Computed values

## MgCdZn4Se6 (space group Pmm2)
PET-OMat-S+D3(BJ) (machine-learned potential) results
remark: without LO-TO splitting
maximum zone-center phonon frequency (no LO-TO splitting): 336 cm⁻¹

## Pt4Se7S (space group P3m1)
rev-vdW-DF2 results
volume per atom: 21 Å³ per atom

## Mg2CdZnTe4 (space group P-4m2), +3% biaxial strain in the (110) plane, other dimensions held
DFT (PBEsol) results
softest optical mode frequency at q = 0 (negative if unstable): 36.63 cm⁻¹

## Al<sub>2</sub>GaBN<sub>4</sub> (space group I-42m, #121), under biaxial strain of -3% in the (001) plane
PBEsol+D3(BJ) results
strain energy: 20.88 meV/atom
mean in-plane stress (negative in compression): -12.07 GPa

## WVTi<sub>2</sub> (space group Fm-3m, #225)
PET-OMat-S (machine-learned potential) results
remark: without LO-TO splitting
maximum zone-center phonon frequency (no LO-TO splitting): 221 cm⁻¹

## LaYFe2Ge2Si4 (space group Amm2)
HSE06 hybrid DFT results
volume per atom: 17 Å³ per atom

## Cu<sub>5</sub>Au<sub>2</sub>Ag (space group Cmmm, #65)
PET-MAD-S 1.6 (machine-learned potential) results
G<sub>H</sub>: 44.38 GPa
VRH-averaged elastic modulus E: 119.6 GPa
highest Gamma-point phonon wavenumber of the calculated cell: 206.6 cm⁻¹
energy relative to the composition-weighted average of Au<sub>3</sub>Cu<sub>5</sub> and Ag<sub>3</sub>Cu<sub>5</sub> in their Cmmm forms: -15.16 meV/atom
Poisson's ratio (Voigt–Reuss–Hill average): 0.347
v<sub>L</sub> (polycrystal): 3.928 km/s

## Pb<sub>2</sub>CaBrCl<sub>5</sub> (space group Cm, #8)
HSE06 hybrid DFT results
remark: doubtful: it includes the strain energy of another functional's geometry
energy relative to the composition-weighted average of CaPb<sub>2</sub>Br<sub>6</sub> and CaPb<sub>2</sub>Cl<sub>6</sub> in their C2/m forms: 3.523 meV/atom

## Cu<sub>8</sub>RhNi (space group P2/m, #10)
PET-OMat-S (machine-learned potential) results
volume per atom: 12 Å³ per atom

## Ga<sub>3</sub>AlInCuO<sub>8</sub> (space group R3m, #160)
r2SCAN meta-GGA results
density: 6.079 g/cm³
average distance from each atom to its closest neighbor: 1.960 Å
unit-cell parameter a: 5.998 Å
c-axis lattice parameter: 14.27 Å
mean Al–neighbor distance (6 nearest neighbors): 1.923 Å
mean Ga–neighbor distance (6 nearest neighbors): 2.000 Å

## ZnF<sub>2</sub> (space group R-3m, #166)
HSE06+BSE results
binding energy of the lowest Q = 0 exciton: 1.533 eV
index of refraction at 589 nm (excitons included): 1.577
experiment: ZnF2 (rutile, P42/mnm): refractive index = 1.497 (single crystal)

## CdCs<sub>2</sub>GeCl<sub>6</sub> (space group Fm-3m, #225)
DFT (PBEsol) results
softest optical mode frequency at q = 0 (negative if unstable): 31.04 cm⁻¹
mean electronic dielectric constant ε<sub>∞</sub>: 4.286
zero-frequency electronic refractive index (directional average): 2.070
birefringence (n<sub>e</sub> − n<sub>o</sub>): 0.000

## RhV<sub>7</sub> (space group Im-3m, #229)
DFT-LDA results
volume per atom: 13 Å³ per atom

## Bi<sub>2</sub>Be<sub>2</sub>LiNa (space group P-3m1, #164)
DFT (PBEsol) results
density: 6.207 g/cm³
average distance from each atom to its closest neighbor: 2.714 Å
unit-cell parameter a: 4.241 Å
c-axis lattice parameter: 8.002 Å
⟨d⟩ from the Bi site to its 3 NNs: 2.592 Å

## Na2TeO4 (space group I4/mmm)
DFT (PBEsol) results
remark: doubtful: two programs disagree under PBEsol
E<sub>form</sub>: -1.3 eV/atom
experiment: Na2TeO4 (phase not stated): formation enthalpy = -313 kcal/mol (298 K)

## Pt2Ni4AlGe5 (space group I4/mmm)
optB88-vdW results
remark: doubtful: it includes the strain energy of another functional's geometry
E<sub>form</sub>: -0.1 eV/atom

## SrV2O6 (space group C2/m), +1.6% biaxial strain in the (010) plane
r2SCAN+D3(BJ) results
static dielectric constant ε<sub>0</sub>: 20

## Zr5Co (space group P4/mmm), +4.5% shear strain between [100] and [001]
HSE06 hybrid DFT results
density of states within about 0.2 eV of the Fermi energy: 0.782 states/eV per atom
strain energy: 6.589 meV/atom
shear stress: 2.332 GPa

## In<sub>2</sub>Cu<sub>2</sub>Se<sub>3</sub>S (space group C2, #5), pressure: 4 GPa
r2SCAN meta-GGA results
volume per atom: 22 Å³ per atom

## GaSCl (space group P2<sub>1</sub>/m, #11)
r2SCAN+D3(BJ) results
volume per atom: 24 Å³ per atom

## TiN (space group Pm-3m, #221)
r2SCAN meta-GGA results
bulk modulus K: 221 GPa
experiment: TiN (cubic, Fm-3m): bulk modulus = 325 GPa

## Cu<sub>2</sub>V (space group Cmcm, #63)
PBEsol+SOC results
calculated bandgap: 0.0 eV

## TiZrB<sub>4</sub> (space group Immm, #71)
DFT (PBEsol) results
λ<sub>e</sub>-ph: 0.108
electron mean free path (EMFP) at 300 K: 42.31 nm

## In4Co4BiSb3 (space group P-43m), -1% uniaxial strain along [110]
PET-OMat-S (machine-learned potential) results
softest optical mode frequency at q = 0 (negative if unstable): 60.63 cm⁻¹